Computed values

[MACE-MPA-0 (machine-learned potential)] Ag2Al2S3O (space group C2) (remark: doubtful: the cell is unstable against strain in DFT): shear modulus (Hill average) = 13.71 GPa, Young's modulus (Hill average) = 37.40 GPa, Poisson's ratio (Hill average) = 0.364, longitudinal speed of sound in a polycrystal = 4.125 km/s, transverse speed of sound in a polycrystal = 1.908 km/s, elastic Debye temperature = 231.8 K
[PET-OMAD-S (machine-learned potential)] Al3 Pt2 Rh1 (space group #123): shear modulus (Hill average) = 47.43 GPa, Young's modulus (Hill average) = 131.3 GPa, elastic constant C11 = 214.8 GPa, elastic constant C12 = 185.1 GPa, elastic constant C13 = 171.1 GPa, elastic constant C33 = 218.1 GPa
[EAM (force field)] Ag1 Cu1 W1 (space group #107): shear modulus (Hill average) = 39.45 GPa, Young's modulus (Hill average) = 106.9 GPa, elastic constant C11 = 218.3 GPa, elastic constant C12 = 70.27 GPa, elastic constant C13 = 102.7 GPa, elastic constant C33 = 134.9 GPa
[SevenNet-l3i5 (machine-learned potential)] Al1 Cr5 (space group #65): shear modulus (Hill average) = 52.70 GPa, Young's modulus (Hill average) = 144.8 GPa, Poisson's ratio (Hill average) = 0.374, longitudinal speed of sound in a polycrystal = 6.333 km/s, transverse speed of sound in a polycrystal = 2.844 km/s, elastic Debye temperature = 415.0 K
[PET-OMAD-S (machine-learned potential)] Ta4ReMo2Ir (space group Pmmm): shear modulus (Hill average) = 105.0 GPa, Young's modulus (Hill average) = 276.3 GPa, highest zone-centre vibration of the computed cell = 231.3 cm⁻¹, Poisson's ratio (Hill average) = 0.315, longitudinal speed of sound in a polycrystal = 4.829 km/s, transverse speed of sound in a polycrystal = 2.508 km/s
[PET-OMat-S (machine-learned potential)] Ag1 Zn4 (space group #139): shear modulus (Hill average) = 12.53 GPa, Young's modulus (Hill average) = 35.46 GPa, elastic constant C11 = 97.57 GPa, elastic constant C12 = 54.82 GPa, elastic constant C13 = 61.56 GPa, elastic constant C33 = 74.74 GPa
[PET-MAD-S 1.6 (machine-learned potential)] Ir3 Pt1 Si4 Sr4 (space group #121): shear modulus (Hill average) = 22.57 GPa, Young's modulus (Hill average) = 56.01 GPa, highest zone-centre vibration of the computed cell = 405.0 cm⁻¹, Poisson's ratio (Hill average) = 0.241
[MACE-MPA-0 (machine-learned potential)] Pd3 Pt4 (space group #71): shear modulus (Hill average) = 56.97 GPa, Young's modulus (Hill average) = 156.6 GPa, Poisson's ratio (Hill average) = 0.374, longitudinal speed of sound in a polycrystal = 4.101 km/s, transverse speed of sound in a polycrystal = 1.841 km/s, elastic Debye temperature = 247.8 K
[PET-OMAD-S (machine-learned potential)] Al1 Zn4 (space group #12): shear modulus (Hill average) = 18.75 GPa, Young's modulus (Hill average) = 52.31 GPa, Poisson's ratio (Hill average) = 0.395, longitudinal speed of sound in a polycrystal = 4.062 km/s, transverse speed of sound in a polycrystal = 1.692 km/s, elastic Debye temperature = 233.0 K
[PET-OMat-S+D3(BJ) (machine-learned potential)] Ga1 In3 Se3 Te1 (space group #6): shear modulus (Hill average) = 14.99 GPa, Young's modulus (Hill average) = 38.00 GPa, Poisson's ratio (Hill average) = 0.268
[PET-OMat-S (machine-learned potential)] Fe4 Ga1 W3 (space group #47): shear modulus (Hill average) = 66.42 GPa, Young's modulus (Hill average) = 179.5 GPa, highest zone-centre vibration of the computed cell = 249.9 cm⁻¹, Poisson's ratio (Hill average) = 0.351, longitudinal speed of sound in a polycrystal = 4.666 km/s, transverse speed of sound in a polycrystal = 2.235 km/s
[PET-MAD-S 1.6 (machine-learned potential)] Sn1 Ti1 V1 (space group #139): shear modulus (Hill average) = 44.66 GPa, Young's modulus (Hill average) = 118.2 GPa, elastic constant C11 = 126.7 GPa, elastic constant C12 = 108.8 GPa, elastic constant C13 = 78.64 GPa, elastic constant C33 = 230.2 GPa
[MACE-MPA-0 (machine-learned potential)] MnZnCr3AlSe8 (space group R3m): shear modulus (Hill average) = 26.38 GPa, Young's modulus (Hill average) = 69.81 GPa, highest zone-centre vibration of the computed cell = 301.5 cm⁻¹, energy of mixing from Mn2Cr3AlSe8 and Zn2Cr3AlSe8 in the R-3m structure = 4.519 meV/atom, Poisson's ratio (Hill average) = 0.323, longitudinal speed of sound in a polycrystal = 4.429 km/s
[MACE-MPA-0 (machine-learned potential)] Ta1 Ti3 W4 (space group #35): shear modulus (Hill average) = 60.59 GPa, Young's modulus (Hill average) = 164.0 GPa, Poisson's ratio (Hill average) = 0.353, longitudinal speed of sound in a polycrystal = 4.468 km/s, transverse speed of sound in a polycrystal = 2.127 km/s, elastic Debye temperature = 280.2 K
[PET-OMAD-S+D3(BJ) (machine-learned potential)] Al1 Au1 Br3 Cl1 (space group #1): shear modulus (Hill average) = 6.05 GPa, Young's modulus (Hill average) = 15.68 GPa, Poisson's ratio (Hill average) = 0.297
[DFT (r2SCAN)] Au6 Ba2 In3 Tl3 (space group #6) (remark: doubtful: the differences between the cells may be largely numerical noise or rounding): shear modulus (Hill average) = 21.38 GPa, Young's modulus (Hill average) = 57.04 GPa
[SevenNet-0 (machine-learned potential)] Ni2CuIn (space group I4/mmm): shear modulus (Hill average) = 34.61 GPa, Young's modulus (Hill average) = 96.63 GPa, elastic constant C11 = 190.7 GPa, elastic constant C12 = 125.9 GPa, elastic constant C13 = 147.1 GPa, elastic constant C33 = 171.6 GPa
[PET-MAD-S 1.6 (machine-learned potential)] Al3 Mg3 Rh1 Si2 (space group #189): shear modulus (Hill average) = 44.23 GPa, Young's modulus (Hill average) = 112.9 GPa, elastic constant C11 = 139.0 GPa, elastic constant C12 = 40.98 GPa, elastic constant C13 = 69.80 GPa, elastic constant C33 = 120.7 GPa
[DFT (PBEsol)] Ge13 Si1 (space group #146): shear modulus (Hill average) = 50.59 GPa, Young's modulus (Hill average) = 122.4 GPa, elastic constant C11 = 144.7 GPa, elastic constant C12 = 37.19 GPa, elastic constant C13 = 28.73 GPa
[MACE-MPA-0 (machine-learned potential)] C5 Mo1 Si3 W1 (space group #8): shear modulus (Hill average) = 76.82 GPa, Young's modulus (Hill average) = 201.5 GPa, highest zone-centre vibration of the computed cell = 652.7 cm⁻¹, energy of mixing from W2Si3C5 and Mo2Si3C5 in the Imm2 structure = -0.358 meV/atom, Poisson's ratio (Hill average) = 0.311, longitudinal speed of sound in a polycrystal = 6.780 km/s
[PET-OMAD-S (machine-learned potential)] Ga1 Sb1 Sr1 (space group #62): shear modulus (Hill average) = 20.35 GPa, Young's modulus (Hill average) = 51.78 GPa, Poisson's ratio (Hill average) = 0.272, longitudinal speed of sound in a polycrystal = 3.519 km/s, transverse speed of sound in a polycrystal = 1.968 km/s, elastic Debye temperature = 211.3 K
[PET-OMAD-S (machine-learned potential)] Pd1 Si2 Ti2 (space group #127): shear modulus (Hill average) = 93.08 GPa, Young's modulus (Hill average) = 232.3 GPa, elastic constant C11 = 279.7 GPa, elastic constant C12 = 109.3 GPa, elastic constant C13 = 103.8 GPa, elastic constant C33 = 205.6 GPa
[MACE-MPA-0 (machine-learned potential)] Ga4 In1 N6 Sc1 (space group #25): shear modulus (Hill average) = 68.97 GPa, Young's modulus (Hill average) = 177.5 GPa, highest zone-centre vibration of the computed cell = 668.5 cm⁻¹, energy of mixing from Ga5ScN6 and In5ScN6 in the Pmm2 structure = 9.370 meV/atom, Poisson's ratio (Hill average) = 0.287, longitudinal speed of sound in a polycrystal = 6.375 km/s
[MACE-MPA-0 (machine-learned potential)] ordered ZrSe0.75S0.25 (space group #107): shear modulus (Hill average) = 40.66 GPa, Young's modulus (Hill average) = 100.4 GPa, highest zone-centre vibration of the computed cell = 218.8 cm⁻¹, energy of mixing from ZrS and ZrSe in the P4/nmm structure = 12.92 meV/atom, Poisson's ratio (Hill average) = 0.235, longitudinal speed of sound in a polycrystal = 4.292 km/s